DFT results

compound	space group	system	theory	remark	result	lab value
bimolecular gas-phase insertion step SiCl2 + Al(CH3)3 → Al(SiCl2CH3)(CH3)2	-	-	collision theory for hard spheres 5 Å across	not checked against measurements; no saddle was found, and the real rate may be far lower; may be far slower at low pressure	log10 k_∞ at 100 °C (upper limit, k_∞ in cm³ molecule⁻¹ s⁻¹) -9.5; log10 k_∞ at 200 °C (upper limit, k_∞ in cm³ molecule⁻¹ s⁻¹) -9.4; log10 k_∞ at 300 °C (upper limit, k_∞ in cm³ molecule⁻¹ s⁻¹) -9.4; log10 k_∞ at 400 °C (upper limit, k_∞ in cm³ molecule⁻¹ s⁻¹) -9.3	-
free-standing (001) slab of polar orthorhombic (Pca21) HfO2 with 4 cation layers	-	2 adsorbed H2O per face in a 26 Å² cell, negative face given 1 H⁺ taken from the positive face, polar direction c	HSE06 on r²SCAN+rVV10 geometries	this method missed its lab check; sensitive to the arrangement of H; the k-mesh can miss a band edge	depth of the bulk valence band maximum below the vacuum level of the positive polar face 6.85 eV; ionization energy from the bulk VBM at the negative polar surface 6.22 eV	-
(100) surface of β-ZrF4	-	ligand transfer F* + AlH(CH3)2 → H* + AlF(CH3)2, which hands H to a top Zr atom (originally bonded to 6 F), 1.54 nm² slab cell	HSE06-D3(BJ)//r²SCAN+rVV10	not checked against measurements	adsorption energy of the unreacted molecule (negative = exothermic) -1.79 eV; reaction energy from the separated reactants to the separated products 0.47 eV; reaction energy from the separated reactants to the adsorbed products, before desorption -1.49 eV; E_des(product) 1.96 eV	-
cubic BP	-	Ni at the B position	r²SCAN with HSE06 band edges	this method missed its lab check	most positive stable charge 1 e	-
amorphous InGaZnO4 of low density (5.24 g/cm³)	-	O atom (bonded to 1 In, 1 Ga and 1 Zn; 3.36 Å from the defect) at an O vacancy (charge +2; the missing O was bonded to 2 Ga and 2 Zn; nearest metals Zn at 1.8 Å, Zn at 2.5 Å, Ga at 2.5 Å, Ga at 2.6 Å and Zn at 3.5 Å)	HSE06 on r²SCAN geometries	such values missed their lab check; a learned potential made the glass; includes a lasting rearrangement of the glass	C_Q (e²qQ/h) of ¹⁷O 5.69 MHz	-
isolated system of one neutral arsenic atom and one neutral hafnium atom	-	lowest-energy spin-unrestricted solution found	scalar-relativistic r²SCAN	-	N_α − N_β at R = 0.8 Å 1; N_α − N_β at R = 0.9 Å 3; N_α − N_β at R = 1 Å 3; N_α − N_β at R = 1.1 Å 3; N_α − N_β at R = 1.2 Å 3; N_α − N_β at R = 1.8 Å 1	-
hydroxylated wurtzite ZnO(0001) (5.6 bridging OH/nm²)	-	surface O atom (bonded to Zn, and to W of the adsorbate; 0.5 Å above the adsorbate-free surface's top heavy atom) beside the adsorbed product of the step O-H* + WF6 → O-WF5* + HF, areal coverage of 0.92 per square nanometer	r²SCAN on r²SCAN+rVV10 geometries	the slab has an unscreened polarization field; the product may have lower forms; less sure, as electrons probably drifted into a level that the hole pulls down	Bader charge on O in the core-hole state, including the charge of the hole -0.66 e	-
m-ZrO2	-	As at the Zr position	G₀W₀@r²SCAN + r²SCAN relaxation energies	the host's gap may be too narrow; not converged with the cell's size; not checked against measurements	E(+/-) - E_VBM 2.36 eV	-
hydroxylated α-Al2O3(0001), with 15.3 bridging OH per nm²	-	band of the O-H stretch of OH bonded to two Al (the higher in wavenumber of 2 such; 3 modes per cell) at the reacting site before the step O-H* + SiCl4 → O-SiCl3* + HCl, 1.4 nm² cell	DFT (PBEsol)	such values missed their lab check in r2SCAN+rVV10	intensity-weighted average harmonic wavenumber 3757 cm⁻¹	-
amorphous oxide with a metal composition of In:Ga:Zn = 1:3:2	-	Zn atom (neighbours O at 1.84, 1.89 and 1.95 Å; nearest metal Ga at 2.91 Å; 2.4 Å from the defect) at an O vacancy (charge +2; the missing O was bonded to 1 Ga and 2 Zn; nearest metals Zn at 2.4 Å, Zn at 2.6 Å, Ga at 2.8 Å, Ga at 3.4 Å and Ga at 3.4 Å)	LAK on r²SCAN geometries	such values missed their lab check; a learned potential made the glass	electric quadrupole interaction constant C_Q(⁶⁷Zn) 53.9 MHz; EFG asymmetry parameter η 0.40	-
aqueous [AlF5(H2O)]²⁻	-	octahedral, singlet	B3LYP-D4/C-PCM with no outer waters	-	O–H bond length of the H with the most positive partial charge 0.971 Å; zero point energy E_ZP 91.3 kJ/mol; number of atoms coordinated to Al 6	-
amorphous oxide with a metal composition of In:Ga:Zn = 1:2:1	-	Ga atom (bonded to 5 O; 3.63 Å from the defect) at an O vacancy (charge 0; the missing O was bonded to 1 Ga and 3 Zn; nearest metals Zn at 1.5 Å, Zn at 1.6 Å, Zn at 1.6 Å, Ga at 2.7 Å and In at 3.5 Å)	r2SCAN meta-GGA	not checked against measurements; a learned potential made the glass; with the core hole its sign may differ	ΔE_B(Ga 1s, initial state) with respect to the pristine-film Ga average -0.40 eV; Ga 1s BE shift (initial state only, same atom, defective minus pristine) -0.11 eV	-
inward diffusion of B at the ferromagnetic Co(0001) surface	-	2.1 × 10¹⁴ B atoms/cm², from the preferred adsorption site to the preferred site up to 2.15 Å below the surface	rev-vdW-DF2	not checked against measurements	ZPE-uncorrected overall barrier 1.45 eV; ZPE correction to the activation energy 0 eV; attempt frequency ν_0 (T = 300 °C) 5.1e+12 s⁻¹	-
C	Fd-3m	Frank partial of vacancy type, Burgers vector 1/3⟨111⟩, line along ⟨110⟩, fault plane (111), lowest core structure found, dipole array with cores 11 Å apart	HSE06 on r²SCAN geometries	this method missed its lab check	HOMO position above bulk E_v, bulk bandgap 5.29 eV -0.06 eV; lowest unoccupied state above the bulk valence band maximum, for a bulk band gap of 5.29 eV 4.23 eV	-
non-crystalline SiO2 carrying 4.1 OH per nm² of surface	-	Cl atom (in a molecule with no bond to the surface; bonded to Si; accepting 2 H bonds from O) of intact adsorbed SiMe3Cl, areal coverage of 0.69 per square nanometer	r²SCAN ΔSCF on r²SCAN+rVV10 geometries	its lab check passed, but had no case like this; one small patch, and a learned potential made the glass; the surface is metastable, as it has a lower form	Cl 2p3/2 core-level binding energy (CLBE, from the surface's pre-adsorption vacuum level, aligned to one measured peak) 205.44 eV	-
BuPO3H2 adsorbed on bare TiN(100)	-	molecular adsorption, coverage 0.56 nm⁻²	r²SCAN+rVV10	at best metastable, as a reacted form is lower in r2SCAN+rVV10	energy cost of deforming the surface to its adsorbed geometry 0.99 eV; adsorbate strain energy (distortion/interaction analysis) 4.36 eV; adsorbate-surface interaction energy E_int at the adsorbed geometry -7.14 eV; change in nonlocal dispersion energy on adsorption -0.57 eV	-
subsurface interstitial O under the stepped Ir(211) surface	-	the most weakly bound atom of an adsorbed layer of 9.6 O atoms/nm² (7 per cell), with the others left on the surface, most stable site 2.15 to 4.3 Å deep	RPBE on rescaled rev-vdW-DF2 geometries	the same calculation in rev-vdW-DF2 missed its lab check on pure metals	E_rel with respect to O_ads 2.96 eV	-
AlN(0001) surface terminated by NH2 on three quarters of the top Al and by NH3 on the remaining quarter	-	reaction N-H* + MoO2Cl2 → N-MoO2Cl* + HCl, A = 1.00 nm², P = 10 Pa	transition-state theory on optB88-vdW//r²SCAN+rVV10	not checked against measurements; other bonds change too; the adsorbed by-product has given its proton to another atom; the polar slab has an unscreened field	Arrhenius desorption energy E_des of the gaseous product, T = 250 °C 0.73 eV; 250 °C desorption rate constant of the gaseous product, as log10(k/s⁻¹) 9.6	-
the gas-phase dissociative ionization e⁻ + MgH → Mg + H⁺ + 2 e⁻	-	-	ωB97M-V//ωB97X-D3(BJ)	not checked against measurements	thermodynamic threshold (T = 0 K) 14.61 eV	-
C14 WBe2	-	r2SCAN lattice parameters and atomic positions	DFT (PBEsol)	-	Fermi velocity averaged over the Fermi surface 4.06 ×10⁵ m/s	-
a single Mo adatom on Cu(100) with a quarter monolayer of Cl	-	-	DFT (PBEsol)	not checked against measurements; the added element's arrangement is assumed	surface migration energy by the hopping mechanism, easiest direction 0.600 eV	-
wurtzite GaN	-	As at the Ga position, zero net charge	HSE06 hybrid DFT	-	on-site force constant of As along the softest direction 17.3 eV/Å²; on-site force constant of As along the intermediate principal axis 17.3 eV/Å²; As self-force constant along the stiffest principal axis 21.5 eV/Å²	-
gaseous HfO2	-	name: hafnium dioxide	ωB97M-V//ωB97X-D3(BJ)	not checked against measurements	vertical IE 9.19 eV; VEA 2.03 eV; adiabatic electron affinity EA_ad 2.07 eV; VDE (anion) 2.19 eV	-
gaseous BMe(PH3)	-	name: methyl(phosphine)boron	ωB97X-D3(BJ)	a ground state's spin is unsure	zero point energy (ZPE) 1.801 eV	-
B2 TiRu	Pm-3m	-	r²SCAN + Boltzmann transport with electron-phonon scattering	this method missed its lab check on Hall coefficients for a constant mean free path	ordinary R_H at 295 K (low-field limit, negative if electron-like) 9.32 ×10⁻¹⁰ m³/C; phonon-limited Hall mobility μ_H at 295 K 180 cm²/Vs	-
the reaction N2* → 2 N* on Si-terminated hexagonal MoSi2(10-11)	-	-	rev-vdW-DF2	not checked against measurements; the surface itself rearranges	Δ_rE for separately adsorbed species -0.85 eV	-
amorphous In-Ga-Zn oxide (In:Ga:Zn = 1:1:2)	-	O atom (bonded to 1 In, 1 Ga and 2 Zn; 3.96 Å from the defect) at interstitial H (charge -1; as H on metal; nearest metals Ga at 1.7 Å, In at 1.9 Å, Zn at 2.7 Å, In at 3.1 Å and Zn at 3.2 Å)	LAK on r²SCAN geometries	such values missed their lab check; a learned potential made the glass; usually not the lowest form at this charge	C_Q (e²qQ/h) of ¹⁷O -2.33 MHz	-
aqueous half-reaction [Fe(CH3N5)(OH)(H2O)4]²⁺ + e⁻ ⇌ [Fe(CH2N5)(H2O)5]⁺	-	ligand, in any protonation state: 5-aminotetrazolate	PBE0-D3(BJ)/SMD//B3LYP-D4 with no outer waters and a literature proton hydration energy	the same calculation in ωB97M-V/SMD missed its lab check; the method's mean absolute error on like measurements is 0.38 V	standard-state reduction potential referenced to SHE 0.83 V	-
B2 ZrRu	Pm-3m	-	r2SCAN meta-GGA	-	lattice parameter a 3.259 Å	a = 3.25 Å (CsCl type)
an O vacancy near the interface of SiO2 on the polar faces of GaN	-	3.0 Å into the amorphous SiO2 from interface 1, the Ga face, (0001), of GaN against SiO2, total charge 0, reaction: Si-Si + H2 → Si-H + H-Si	HSE06 hybrid DFT	one path at one site in one model; may include a change elsewhere in the stack; not checked against measurements	formation energy of the initial state from the neutral site and gas-phase H2 0.11 eV; relative energy of the transition state (zero: separated neutral site and H2 gas molecule) 2.75 eV; relative energy of the final state (zero: separated neutral site and H2 gas molecule) 0.02 eV	-
gaseous SiMe2(SiMe3)⁺	-	singlet, cation of: dimethyl(trimethylsilyl)silicon	ωB97X-D3(BJ)	-	Hirshfeld (stockholder) charge of the central Si 0.56 e; q_Hirshfeld per Me ligand 0.06 e; Hirshfeld charge on the trimethylsilyl ligand 0.32 e	-
the gas-phase dissociative electron attachment e⁻ + CoH2Cl → CoH2 + Cl⁻	-	-	B2GP-PLYP-D3(BJ)//ωB97X-D3(BJ)	not checked against measurements; a ground state's spin is unsure; a species has a lower, rearranged form	thermodynamic threshold (T = 0 K) -1.03 eV	-